| crystal | space group | case | theory | remark | result |
|---|---|---|---|---|---|
| AlH(CH3)2* → Al(CH3)2* + H* on Al-precovered Al/Sc-terminated Al3Sc(111) (16.4 Al/nm²) | - | 1.16 nm² cell | harmonic transition-state theory on r2SCAN+rVV10//rev-vdW-DF2 | the same calculation in rev-vdW-DF2 missed its lab check on clean surfaces' barriers; the surface itself rearranges; the layer rearranges into a lower form than its reference; an adsorbed state may be short-lived; the barrier may be too high, as the path starts above the reactants' lowest state; counts from the reactant's rearranged layer | log10 of the forward rate constant in s⁻¹ (200 °C) 8.2; log10 of the forward rate constant in s⁻¹ (300 °C) 9.1; log10 of the forward rate constant in s⁻¹ (400 °C) 9.8; log10 of the backward rate constant in s⁻¹ (300 °C, per site at unit coverages) 11.2 |
| otherwise H-covered Ge(110) | - | reaction H2Se(g) → SeH* + H* (dissociative adsorption) at two bonded surface atoms (bare Ge and bare Ge), 1.36 nm² cell | rev-vdW-DF2//r2SCAN+rVV10 | r2SCAN+rVV10 missed its lab check on barriers | activation barrier (from the adsorbed state) 0.29 eV; transition-state energy (relative to the separated reactants) -0.34 eV; reverse barrier 1.30 eV |
| O/Rh(100) with 20.9 O atoms nm⁻² adsorbed on the originally clean surface | - | reaction H2O(g) → O(surface) + H2(g), 1.15 nm² cell | rev-vdW-DF2//r2SCAN+rVV10 | r2SCAN+rVV10 missed its lab check; a rebuilt layer, which a real surface needn't reach; its electronic state is in doubt; r2SCAN+rVV10's magnetism here may be an artefact; this coverage is unstable against its neighbours, or a lower structure was missed | mean reaction energy (from zero up to this coverage) 1.00 eV |
| O dangling bond (backed by one Si) near the interface of SiO2 on Si(001) under 1.5% biaxial tension | - | 5.4 Å into the amorphous SiO2 from interface 1 | HISS | one site in one model; the same calculation in HSE06 missed its lab check | transition level above valence band of Si (0/-1) 0.09 eV |
| SiO2 on Si0.75Ge0.25(110) strained to Si | - | Si atom (bonded to 3 O at 1.62 to 1.64 Å and 1 Si at 2.54 Å; 1.4 Å from the defect's centre; 2.2 Å into the amorphous SiO2 from the interface) at an O vacancy (charge 0; 0.9 Å into the amorphous SiO2 from the interface) in a stack | HSE06 ΔSCF | atoms' shifts narrowly missed their lab check; one small model of the interface; the frozen core made Si's shifts 12% too large in test molecules | core-level Si 2p binding-energy shift (relative to the same atom without the defect) -0.78 eV |
| NH2 adsorbed on Mo(110) precovered with 7.1 F per nm² | - | 1.12 nm² cell | RPBE//rev-vdW-DF2 | the same calculation in rev-vdW-DF2 missed its lab check on clean surfaces | formation energy (against NH3(g) and H2(g)) -0.37 eV; change in adsorption energy from the clean surface (positive if weaker) 0.36 eV |
| vanadium disilicide | P6_222 | free-standing 0.63 nm thick (0001) film, 3 atomic layers | PBEsol on rescaled r2SCAN geometries | this method missed its lab check on elements' work functions | work function 4.14 eV |
| tungsten | Im-3m | C trapped at a vacancy, C next to 5 W, including the vacancy's formation, C taken from diamond | PBEsol on rescaled r2SCAN geometries | not checked against measurements | solution energy (without zero-point energy) 3.23 eV |
| hydrogen-covered Si(001)-(2×1) surface, apart from the reaction site, with one antimony atom directly underneath that site | - | reaction B2H6(g) → BH3* + BH3(g) (dissociative adsorption) at the two atoms of one dimer (bare Si and bare Si), 2.36 nm² cell | r2SCAN+rVV10 | not checked against measurements | adsorption energy before reaction (negative if bound) -0.21 eV; reaction energy (from the separated reactants to the separated products) 0.91 eV |
| α-cristobalite SiO2(101) surface with 4.9 single silanol groups per nm² | - | Mo atom (in C8H19MoN2O; bonded to 2 N and O, and to O of the surface) of the adsorbed product of the step O-Mo(NtBu)2(NMe2)* + H2O → O-Mo(NtBu)2(OH)* + HNMe2 (earlier: Mo(NtBu)2(NMe2)2 binds at O-H and loses NMe2 as HNMe2), coverage 0.61 per nm² | HSE06 ΔSCF on r2SCAN+rVV10 geometries | not checked against measurements; the product may have lower forms; less sure for a transition metal in a compound | core-level Mo 3d5/2 binding-energy shift (relative to Mo bonded to 4 N in gaseous Mo(NtBu)2(NMe2)2) 1.64 eV |
| monoclinic (P21/c) Hf0.5Zr0.5O2 with Te on 3.12% of the cation sites | - | stress-free, one quasi-random Zr16Hf15TeO64 cell | r2SCAN+rVV10 | not checked against measurements | shortest edge of the pseudocubic cell 5.122 Å; middle edge of the pseudocubic cell 5.210 Å; longest edge of the pseudocubic cell 5.295 Å |
| the gas-phase reaction SnMe3(NiPr2) → SnHMe3 + iPrN=CMe2 | - | - | transition-state theory on r2SCAN-D4//PBE0-D3(BJ) | not checked against measurements | log10 of the high-pressure rate constant in s⁻¹ (200 °C) -10.6; log10 of the high-pressure rate constant in s⁻¹ (300 °C) -6.4; log10 of the high-pressure rate constant in s⁻¹ (400 °C) -3.5 |
| aqueous reaction of water with the SiCN model cluster Si(CH3)(OH)2-NHSiH3 that breaks the Si–N bond | - | 3 further explicit waters, in pure water, an alternative to the lowest path found, associative path | ωB97M-V/C-PCM//B3LYP-D4 | this method missed its lab check; ωB97M-V's Si-N barriers are far below those from measured etch rates | Gibbs energy barrier at 25 °C (largest rise from the reactants or any minimum reached first) 105.4 kJ/mol |
| a-Si3N4 with an areal density of 4.3 per nm² for NH2 and 4.3 per nm² for NH | - | phenol adsorbed, 1.16 nm² cell | transition-state theory on HSE06-D3(BJ)//r2SCAN+rVV10 | not checked against measurements; one patch of a glass that a learned potential made; the slab has a lower form | Arrhenius activation energy of molecular desorption (250 °C) 1.09 eV; log10 of the rate constant of molecular desorption in s⁻¹ (150 °C) 4.8; log10 of the rate constant of molecular desorption in s⁻¹ (250 °C) 7.3; log10 of the rate constant of molecular desorption in s⁻¹ (350 °C) 8.9; log10 of the rate constant of molecular desorption in s⁻¹ (450 °C) 10.1 |
| Si* on Al/Ni-terminated NiAl(110) | - | - | RPBE//rev-vdW-DF2 | the same calculation in rev-vdW-DF2 missed its lab check | formation energy (against SiH4(g) and H2(g)) 0.29 eV |
| diamond cubic Si | Fd-3m | As on Si's site next to Pt on Si's site, charge -1, spin 1, about C3v symmetry, nucleus: Si with 3 Si at 2.34 to 2.36 Å and 1 As at 2.37 Å, 3.88 Å from the atom with the most spin, mean of 3 alike | DD-PBE0 on HSE06 geometries | the ground state is unsure; sensitive to the k-mesh | net spin on the atom (in its Voronoi cell) 0.022 electrons |
| H_ad–W_Mo complex, free-standing 2H-phase MoSe2 single layer | - | - | rev-vdW-DF2 | the same atoms are lower as another defect; not checked against measurements | binding energy (positive if they attract) (between neutral defects) 0.00 eV |
| an O vacancy in amorphous Ga-Zn oxide (Ga:Zn = 2:1) | - | Fermi level at the conduction band minimum, against ½O2 | HISS | a learned potential made the glass; not checked against measurements | standard deviation over samples of the formation energy at the most stable site (charge +2) 0.40 eV; standard deviation over samples of the formation energy at the most stable site (charge 0) 0.17 eV |
| amorphous In-Ga-Zn oxide (In:Ga:Zn = 4:2:3) | - | H atom (of a hydroxyl; nearest O at 0.981 and 2.03 Å; its O has In at 2.20 Å (which has 5 O), In at 2.23 Å (6 O), Zn at 2.31 Å (3 O)) at interstitial H (charge -1; as a hydroxyl; nearest metals Zn at 2.6 Å, In at 2.6 Å, In at 2.7 Å, Ga at 2.8 Å and Ga at 3.1 Å) | HSE06 on r2SCAN geometries | such values missed their lab check, which had only other elements; a learned potential made the glass; it may ionize in a larger cell; metals trap two of the electrons, and in HSE06 such forms are almost never as stable as charge +1 | quadrupole coupling C_Q of ²H 0.253 MHz; field-gradient asymmetry η 0.04 |
| amorphous InGaZnO4 with 6.9 OH per nm² | - | N atom (bonded to 2 C and Ta; one of 2 alike) of intact adsorbed Ta(NMe2)5, coverage 0.86 per nm² | PBEsol ΔSCF on r2SCAN+rVV10 geometries | not checked against measurements; one small patch, and a learned potential made the glass; the surface is metastable, as it has a lower form; at best metastable, as a reacted form is lower | core-level N 1s binding-energy shift (relative to N bonded to 2 C and Ta in gaseous Ta(NMe2)5, 1.44, 1.45 and 2.03 Å from its heavy neighbours) -0.72 eV |
| gaseous PHF2 | - | name: difluorophosphine | ωB97X-D3(BJ) | - | zero-point energy 0.399 eV |
| TiO2 in the rutile structure with Al on 1 of the Ti sites and H on 1 of the interstitial sites in 8 formula units | - | lowest arrangement found, (001) film at 0% biaxial strain, space group P1, the ideal rutile cell's axes a ≤ b | r2SCAN+rVV10 | this method missed its lab check; r2SCAN+rVV10 missed a lab check of how strain shifts anatase's soft mode; undoped rutile TiO2 comes out much too soft | soft-mode frequency along a 128 cm-1; soft-mode frequency along b 102 cm-1; soft-mode frequency along c 109 cm-1; soft-mode share of the ionic permittivity along a 0.16; soft-mode share of the ionic permittivity along b 0.22; soft-mode share of the ionic permittivity along c 0.26 |
| gas-phase reaction Rh(allyl)3 + NH3 → Rh(allyl)2(NH2) + propene | - | - | transition-state theory on ωB97M-V//PBE0-D3(BJ) | not checked against measurements; the barrier from the reactants' complex may be much higher | log10 of the rate per molecule in s⁻¹ under 100 Pa of the co-reactant (200 °C) -13.5; log10 of the rate per molecule in s⁻¹ under 100 Pa of the co-reactant (300 °C) -10.7; log10 of the rate per molecule in s⁻¹ under 100 Pa of the co-reactant (400 °C) -8.7 |
| gaseous SiH2(vinyl) | - | name: dihydrido(vinyl)silicon | binary-encounter-Bethe (BEB) theory on Hartree-Fock orbitals with an ωB97M-V threshold | not checked against measurements | electron-impact ionization rate coefficient (Maxwellian electrons, kT = 2 eV) 5e-16 m³/s; electron-impact ionization rate coefficient (Maxwellian electrons, kT = 3 eV) 3e-15 m³/s; electron-impact ionization rate coefficient (Maxwellian electrons, kT = 5 eV) 1.6e-14 m³/s; electron-impact ionization rate coefficient (Maxwellian electrons, kT = 10 eV) 7.1e-14 m³/s |